{"formula": "Ni6ScGe4", "sg": "P-6m2", "xc": "r2SCAN", "mean atomic volume [A^3/atom]": 13}
{"formula": "MnGe7V8O32", "sg": "Fmm2", "xc": "r²SCAN+U", "magnetic moment [μB/atom]": 0.0}